First-principles data

| crystal | space group | case | functional | result |
|---|---|---|---|---|
| WGeSi | C2/m | - | DFT (PBEsol) | volume 14.1 Å³/atom |
| ordered Hf0.25Ti0.75Si | Pm | under +1.5% shear between [100] and [010] | MACE-MPA-0 (machine-learned potential) | energy relative to the unstrained cell 1.534 meV/atom; shear stress 2.131 GPa |